Computed values

Q: What does r2SCAN+SOC give for a Li dopant on a Cd site in monoclinic Bi2CdRa2 (C2/c, no. 15) (1 in 6) (remark: doubtful: it includes the strain energy of another functional's geometry)?
A: The substitution energy E_sub is -0.68 eV.

Q: What does hybrid DFT (HSE06) give for a rhombohedral Cu2NiPd(11-20) slab (R-3m, no. 166) (6.5 Å film)?
A: The theoretical band gap is 0.00 eV.